Calculated properties

We ran r²SCAN on hexagonal Ta4AuC2P (space group P-6m2) and found that its mean atomic volume is 14.1 A^3/atom.
When Sn3GeS8 (space group C2) is calculated with GGA-PBEsol, the mean atomic volume is 26.7 A^3/atom.